Relaxed structures from a DFT study of O on As's site at the B core of the 90° Shockley partial in BAs (F-43m)

They can include metastable forms and reference structures, such as a clean host or a free molecule. Learned potentials proposed many of the starting structures, and made any amorphous part.

The defect in the dipole's cell (As287B288O, charge +1), relaxed in r2SCAN:
576
Lattice="16.5858 -16.6472 0.0114 18.557 16.6472 -0.0169 0 0 13.5337" pbc="T T T"
As 17.317 -14.197 0.017
B 19.222 -13.478 0.017
As 13.283 -11.44 0.017
As 19.141 -11.408 0.011
B 15.235 -10.734 0.017
B 21.055 -10.682 0.009
As 9.285 -8.672 0.021
As 15.203 -8.653 0.015
As 21.035 -8.634 0.006
B 11.259 -7.96 0.006
B 17.161 -7.961 0.012
As 17.183 -5.886 0.013
As 22.99 -5.916 0.001
B 24.937 -5.263 0.018
B 13.274 -5.177 0.012
B 19.146 -5.197 0.008
B 7.294 -5.125 0.02
As 24.969 -3.211 0.028
As 13.357 -3.094 0.014
As 19.231 -3.125 0.008
As 7.26 -3.011 0.028
B 3.227 -2.421 0.023
B 15.367 -2.417 0.011
B 21.202 -2.448 -0.001
As 3 -0.33 0.041
As 15.58 -0.344 0.018
B 0.989 0.364 0.017
B 17.563 0.352 0.001
As 17.79 2.424 0.007
As 29.995 2.376 0.015
As 12.019 2.487 0.023
As 6.379 2.599 0.006
B 25.823 3.017 0.035
B 13.966 3.144 0.008
B 19.782 3.121 0.004
B 31.934 3.13 0.008
As 25.849 5.137 0.017
As 14.058 5.2 0.007
As 19.889 5.197 0.005
B 16.007 5.889 0.004
B 21.875 5.883 0.009
B 27.839 5.85 0.006
As 10.244 7.957 -0.008
As 16.046 7.952 0.005
As 21.913 7.973 0.007
B 12.183 8.621 0.013
B 17.991 8.656 0.002
B 23.887 8.673 0.014
As 12.182 10.664 0.03
As 17.978 10.728 0
As 23.885 10.779 0.008
B 14.104 11.365 -0.006
B 19.919 11.435 0.001
As 19.845 13.512 -0.001
B 15.943 14.176 -0.009
B 26.911 -2.586 0.108
B 9.252 -2.173 0.052
B 6.366 0.602 0.111
O 9.124 -0.765 0.152
B 11.608 0.474 0.233
As 27.216 -0.59 0.411
B 9.975 0.101 0.864
As 29.492 -0.56 1.541
As 9.235 2.409 1.533
B 7.353 5.969 1.642
As 14.403 -14.212 1.708
B 16.326 -13.495 1.71
As 16.231 -11.423 1.707
As 22.017 -11.354 1.704
B 12.255 -10.781 1.708
B 18.164 -10.722 1.705
As 12.239 -8.67 1.705
As 18.134 -8.652 1.703
As 23.93 -8.648 1.674
B 8.295 -7.958 1.714
B 14.214 -7.969 1.709
B 20.075 -7.952 1.701
B 25.874 -8.01 1.692
As 25.876 -5.981 1.703
As 14.237 -5.876 1.711
As 20.097 -5.89 1.7
As 8.307 -5.832 1.708
B 10.306 -5.152 1.68
B 16.219 -5.193 1.707
B 22.049 -5.218 1.695
As 22.117 -3.151 1.696
As 4.259 -3.089 1.719
As 10.367 -3.062 1.665
As 16.305 -3.115 1.71
B 29.705 -2.586 1.694
B 24.069 -2.492 1.713
B 6.226 -2.357 1.729
B 12.419 -2.38 1.709
B 18.292 -2.425 1.7
As 18.487 -0.352 1.689
As 24.241 -0.408 1.681
B 20.488 0.343 1.665
B 33.233 0.349 1.677
B 3.95 0.412 1.732
B 14.697 0.357 1.721
As 14.889 2.429 1.699
As 20.743 2.413 1.688
As 3.611 2.481 1.706
B 28.869 2.984 1.703
B 16.855 3.122 1.697
B 22.78 3.078 1.691
B 11.1 3.22 1.673
B 5.47 3.256 1.721
As 28.826 5.123 1.697
As 11.172 5.248 1.686
As 16.959 5.193 1.695
As 22.858 5.17 1.696
B 24.86 5.838 1.717
B 13.114 5.901 1.694
B 18.924 5.891 1.695
As 13.146 7.947 1.702
As 18.966 7.968 1.694
As 24.882 7.961 1.705
B 15.08 8.641 1.695
B 20.927 8.668 1.696
As 15.071 10.7 1.695
As 20.918 10.753 1.694
B 16.993 11.413 1.691
B 22.876 11.469 1.698
As 16.922 13.483 1.684
B 18.834 14.201 1.687
As 18.623 16.293 1.687
B 27.806 -5.326 1.752
As 27.803 -3.298 1.797
As 12.733 -0.305 1.76
As 26.738 2.315 1.775
As 6.095 -0.26 1.881
B 26.197 0.283 1.937
As 9.878 -0.301 3.054
B 8.327 3.287 3.234
B 9.444 -2.34 3.349
As 32.28 -0.385 3.338
B 23.307 0.306 3.343
B 30.237 0.31 3.313
As 8.318 5.302 3.312
As 17.319 -14.198 3.401
B 19.222 -13.479 3.409
As 13.278 -11.447 3.398
As 19.14 -11.412 3.398
B 15.232 -10.74 3.397
B 21.054 -10.695 3.399
As 9.282 -8.68 3.404
As 15.203 -8.659 3.398
As 21.031 -8.646 3.393
B 11.257 -7.962 3.4
B 17.16 -7.964 3.395
B 22.968 -7.979 3.374
As 11.273 -5.853 3.393
As 17.185 -5.89 3.395
As 22.975 -5.941 3.384
B 24.918 -5.32 3.388
B 13.266 -5.17 3.409
B 19.145 -5.197 3.392
B 7.316 -5.11 3.406
As 24.934 -3.301 3.395
As 30.644 -3.214 3.405
As 13.338 -3.077 3.424
As 19.229 -3.127 3.39
As 7.319 -2.974 3.407
B 3.205 -2.427 3.397
B 15.358 -2.412 3.411
B 21.193 -2.445 3.385
As 21.355 -0.369 3.37
As 2.983 -0.334 3.4
As 15.563 -0.339 3.436
B 0.998 0.366 3.377
B 11.799 0.378 3.442
B 17.57 0.352 3.405
As 17.795 2.424 3.388
As 23.714 2.365 3.413
As 29.963 2.384 3.375
As 12.007 2.458 3.362
As 6.45 2.584 3.398
B 13.96 3.13 3.384
B 19.788 3.116 3.383
B 31.921 3.119 3.376
As 25.842 5.13 3.435
As 14.053 5.195 3.383
As 19.892 5.195 3.384
B 27.838 5.84 3.398
B 16.004 5.884 3.384
B 21.878 5.88 3.386
B 10.241 5.954 3.367
As 16.044 7.948 3.384
As 10.251 7.981 3.381
As 21.915 7.973 3.385
B 12.192 8.628 3.397
B 17.988 8.653 3.385
B 23.892 8.676 3.392
As 12.19 10.662 3.418
As 17.975 10.725 3.382
As 23.893 10.788 3.387
B 14.103 11.377 3.393
B 19.913 11.43 3.382
As 19.834 13.506 3.377
B 15.941 14.178 3.373
B 26.831 -2.597 3.505
B 25.812 3.009 3.477
B 6.926 0.592 3.693
As 26.518 -0.594 3.809
B 8.575 0.551 4.377
As 24.229 -0.565 4.928
As 9.179 2.52 4.904
B 33.221 0.348 5.039
B 11.119 3.169 5.048
B 7.361 5.962 5.027
As 18.631 16.293 5.049
As 14.385 -14.216 5.087
B 16.315 -13.503 5.091
As 16.224 -11.429 5.091
As 22.026 -11.373 5.089
B 12.28 -10.751 5.094
B 18.159 -10.727 5.088
As 12.255 -8.659 5.09
As 18.129 -8.657 5.087
As 23.934 -8.649 5.063
B 8.29 -7.967 5.097
B 14.223 -7.963 5.091
B 20.068 -7.959 5.083
B 25.874 -7.993 5.082
As 25.877 -5.962 5.093
As 14.247 -5.878 5.092
As 20.087 -5.903 5.084
As 8.296 -5.845 5.096
B 27.812 -5.311 5.121
B 16.226 -5.193 5.089
B 22.035 -5.242 5.077
B 10.287 -5.142 5.091
As 22.088 -3.192 5.077
As 4.228 -3.119 5.084
As 16.318 -3.118 5.092
As 10.31 -3.033 5.082
B 24.028 -2.579 5.072
B 29.665 -2.51 5.085
B 6.164 -2.367 5.085
B 12.356 -2.36 5.132
B 18.302 -2.423 5.085
As 29.483 -0.414 5.053
As 18.498 -0.35 5.089
B 20.478 0.348 5.07
B 3.844 0.383 5.108
B 14.593 0.365 5.141
As 14.88 2.434 5.084
As 20.73 2.419 5.081
As 3.622 2.47 5.083
B 16.854 3.119 5.078
B 22.748 3.099 5.083
B 28.951 3.087 5.096
B 5.499 3.231 5.088
As 11.17 5.228 5.055
As 16.959 5.193 5.077
As 22.846 5.182 5.084
As 28.877 5.175 5.086
B 13.116 5.893 5.075
B 18.924 5.886 5.077
B 24.844 5.859 5.102
As 13.146 7.943 5.084
As 18.964 7.962 5.076
As 24.873 7.966 5.089
B 15.084 8.633 5.076
B 20.923 8.657 5.078
As 15.076 10.688 5.075
As 20.908 10.74 5.074
B 16.995 11.414 5.073
B 22.86 11.446 5.076
As 16.926 13.487 5.067
B 18.839 14.201 5.068
As 27.802 -3.278 5.158
As 5.796 -0.281 5.158
As 12.526 -0.272 5.229
As 26.985 2.348 5.165
B 27.532 0.305 5.325
As 8.671 -0.273 6.378
B 8.336 3.26 6.637
B 9.141 -2.334 6.683
As 21.434 -0.377 6.727
As 32.361 -0.377 6.745
B 23.486 0.306 6.699
B 30.417 0.304 6.714
As 23.753 2.374 6.745
As 8.318 5.284 6.707
B 10.246 5.942 6.745
As 17.315 -14.201 6.782
B 19.221 -13.485 6.778
As 13.283 -11.442 6.787
As 19.142 -11.414 6.777
B 15.234 -10.736 6.785
B 21.057 -10.687 6.769
As 9.283 -8.676 6.79
As 15.204 -8.656 6.783
As 21.036 -8.637 6.772
B 11.258 -7.966 6.781
B 17.16 -7.962 6.78
B 22.978 -7.966 6.761
As 11.279 -5.86 6.771
As 17.185 -5.887 6.781
As 22.992 -5.917 6.771
B 24.938 -5.264 6.785
B 7.259 -5.169 6.785
B 13.272 -5.179 6.783
B 19.147 -5.195 6.776
As 24.97 -3.212 6.796
As 30.647 -3.228 6.761
As 7.194 -3.077 6.777
As 13.355 -3.094 6.785
As 19.233 -3.124 6.776
B 3.214 -2.426 6.787
B 15.368 -2.416 6.781
B 21.204 -2.447 6.767
As 2.971 -0.337 6.809
As 15.584 -0.342 6.788
B 0.977 0.359 6.787
B 6.741 0.41 6.821
B 17.566 0.352 6.77
As 17.79 2.424 6.773
As 29.994 2.376 6.783
As 6.479 2.502 6.758
As 12.065 2.55 6.776
B 25.822 3.016 6.802
B 19.78 3.119 6.771
B 31.933 3.128 6.777
B 14 3.175 6.77
As 25.847 5.136 6.784
As 14.074 5.224 6.77
As 19.886 5.194 6.772
B 27.838 5.848 6.775
B 16.018 5.901 6.769
B 21.87 5.877 6.775
As 10.252 7.972 6.756
As 16.052 7.96 6.77
As 21.905 7.963 6.774
B 12.191 8.632 6.778
B 17.993 8.658 6.768
B 23.875 8.656 6.78
As 12.186 10.671 6.796
As 17.978 10.729 6.767
As 23.861 10.753 6.773
B 14.108 11.369 6.761
B 19.915 11.432 6.767
As 19.838 13.508 6.765
B 15.947 14.178 6.758
B 26.912 -2.586 6.875
B 11.632 0.561 7.026
As 27.218 -0.59 7.178
B 9.979 0.56 7.679
As 29.494 -0.56 8.309
As 9.328 2.532 8.252
As 22.025 -11.376 8.446
As 23.935 -8.657 8.446
B 10.285 -5.119 8.435
As 10.308 -2.998 8.381
As 24.242 -0.408 8.448
B 20.49 0.344 8.433
B 5.484 3.224 8.422
B 11.175 3.301 8.441
B 7.362 5.952 8.408
As 14.402 -14.214 8.476
B 16.324 -13.497 8.475
As 16.231 -11.425 8.473
B 12.254 -10.781 8.479
B 18.164 -10.723 8.468
As 12.237 -8.669 8.476
As 18.135 -8.653 8.468
B 8.292 -7.959 8.483
B 14.213 -7.969 8.476
B 20.075 -7.951 8.463
B 25.877 -8.011 8.46
As 25.877 -5.981 8.471
As 14.237 -5.877 8.478
As 20.098 -5.89 8.465
As 8.295 -5.832 8.472
B 27.808 -5.327 8.52
B 16.219 -5.193 8.474
B 22.049 -5.217 8.463
As 22.118 -3.151 8.464
As 4.243 -3.102 8.484
As 16.308 -3.115 8.475
B 29.706 -2.586 8.462
B 24.07 -2.493 8.48
B 6.196 -2.359 8.498
B 12.398 -2.353 8.456
B 18.295 -2.424 8.466
As 18.49 -0.351 8.456
As 12.74 -0.283 8.519
B 33.233 0.348 8.45
B 3.935 0.386 8.501
B 14.704 0.365 8.489
As 26.738 2.315 8.543
As 14.896 2.439 8.466
As 20.743 2.413 8.456
As 3.617 2.466 8.454
B 28.869 2.983 8.472
B 16.86 3.126 8.467
B 22.779 3.078 8.459
As 28.826 5.123 8.465
As 16.962 5.196 8.463
As 22.857 5.17 8.464
As 11.202 5.303 8.452
B 24.859 5.837 8.485
B 13.14 5.929 8.461
B 18.925 5.891 8.463
As 13.159 7.966 8.469
As 18.965 7.967 8.462
As 24.879 7.959 8.473
B 15.09 8.652 8.463
B 20.924 8.664 8.464
As 15.075 10.707 8.463
As 20.912 10.747 8.462
B 16.997 11.417 8.459
B 22.866 11.458 8.465
As 16.924 13.485 8.453
B 18.836 14.201 8.457
As 18.622 16.292 8.46
As 27.804 -3.298 8.564
As 5.976 -0.261 8.576
B 26.197 0.283 8.705
As 9.871 -0.23 9.705
B 8.334 3.235 10.003
B 21.055 -10.698 10.143
As 21.032 -8.648 10.15
B 22.97 -7.983 10.14
B 9.398 -2.283 10.093
As 21.355 -0.368 10.137
As 32.279 -0.385 10.107
B 23.308 0.306 10.11
B 30.236 0.309 10.081
As 29.963 2.384 10.143
As 12.018 2.476 10.13
As 6.409 2.614 10.13
B 31.921 3.118 10.144
As 8.336 5.277 10.081
B 10.25 5.954 10.141
As 19.837 13.506 10.149
B 15.942 14.178 10.142
As 17.319 -14.199 10.164
B 19.223 -13.479 10.156
As 13.278 -11.448 10.166
As 19.14 -11.413 10.157
B 15.232 -10.741 10.163
As 9.282 -8.674 10.172
As 15.203 -8.659 10.164
B 17.16 -7.965 10.16
B 11.251 -7.944 10.164
As 17.185 -5.89 10.161
As 22.976 -5.943 10.151
As 11.262 -5.818 10.155
B 24.919 -5.321 10.157
B 13.262 -5.16 10.167
B 19.146 -5.198 10.157
B 7.315 -5.101 10.173
As 24.934 -3.301 10.163
As 30.644 -3.214 10.174
As 13.332 -3.069 10.172
As 19.23 -3.127 10.156
As 7.305 -2.96 10.166
B 3.211 -2.425 10.171
B 15.357 -2.409 10.168
B 21.193 -2.444 10.152
As 2.985 -0.333 10.17
As 15.569 -0.337 10.199
B 0.999 0.365 10.158
B 11.796 0.404 10.193
B 17.573 0.353 10.171
As 17.796 2.425 10.158
As 23.715 2.366 10.18
B 25.813 3.011 10.244
B 13.969 3.138 10.157
B 19.789 3.118 10.152
As 25.843 5.132 10.203
As 14.059 5.202 10.153
As 19.893 5.197 10.153
B 27.838 5.844 10.166
B 16.009 5.887 10.154
B 21.879 5.882 10.154
As 10.25 7.982 10.153
As 16.046 7.951 10.153
As 21.916 7.976 10.154
B 12.193 8.627 10.166
B 17.99 8.654 10.154
B 23.893 8.679 10.16
As 12.19 10.661 10.187
As 17.976 10.726 10.152
As 23.893 10.793 10.154
B 14.104 11.377 10.162
B 19.915 11.431 10.153
B 26.831 -2.598 10.273
B 6.832 0.619 10.312
As 26.518 -0.594 10.577
B 8.471 0.791 10.685
As 24.229 -0.565 11.694
As 9.154 2.451 11.735
As 22.015 -11.346 11.842
As 23.937 -8.655 11.828
B 20.07 -7.962 11.846
As 20.088 -5.904 11.848
B 22.034 -5.241 11.842
As 22.087 -3.191 11.843
B 24.027 -2.579 11.839
B 18.3 -2.423 11.849
As 29.481 -0.415 11.82
B 20.478 0.349 11.837
B 33.22 0.347 11.81
As 20.731 2.42 11.849
As 3.607 2.483 11.841
B 11.102 3.133 11.823
B 16.852 3.12 11.848
B 5.468 3.273 11.829
As 11.158 5.206 11.83
As 16.959 5.193 11.847
B 7.365 5.948 11.791
B 13.107 5.878 11.847
B 18.925 5.888 11.846
As 18.966 7.965 11.845
B 15.08 8.627 11.845
B 20.928 8.663 11.846
As 15.073 10.684 11.844
As 20.916 10.748 11.844
B 16.993 11.412 11.842
B 22.873 11.459 11.847
As 16.926 13.486 11.836
B 18.841 14.201 11.838
As 18.63 16.293 11.82
As 14.388 -14.216 11.854
B 16.318 -13.501 11.856
As 16.226 -11.428 11.856
B 12.279 -10.747 11.857
B 18.161 -10.727 11.852
As 12.254 -8.652 11.851
As 18.13 -8.657 11.852
B 8.294 -7.953 11.864
B 14.222 -7.959 11.854
B 25.874 -7.996 11.853
As 25.876 -5.963 11.862
As 14.244 -5.873 11.853
As 8.304 -5.822 11.862
B 27.811 -5.313 11.889
B 16.225 -5.192 11.853
B 10.281 -5.091 11.855
As 27.801 -3.28 11.926
As 4.248 -3.103 11.858
As 16.314 -3.117 11.853
As 10.318 -2.952 11.853
B 29.664 -2.511 11.853
B 6.204 -2.355 11.874
B 12.369 -2.356 11.876
As 5.896 -0.271 11.914
As 18.499 -0.35 11.856
B 3.87 0.403 11.873
B 14.592 0.365 11.897
As 26.986 2.348 11.932
As 14.876 2.431 11.856
B 22.75 3.101 11.85
B 28.952 3.088 11.863
As 22.849 5.186 11.851
As 28.877 5.177 11.852
B 24.847 5.864 11.869
As 13.14 7.933 11.854
As 24.877 7.975 11.857
As 12.527 -0.281 11.978
B 27.531 0.306 12.092
B 8.301 3.217 13.449
B 22.977 -7.964 13.523
As 11.281 -5.853 13.529
As 30.644 -3.231 13.527
As 21.434 -0.377 13.494
As 32.357 -0.378 13.512
B 23.486 0.307 13.466
B 30.414 0.305 13.481
As 23.754 2.375 13.511
As 8.301 5.261 13.48
B 10.233 5.918 13.517
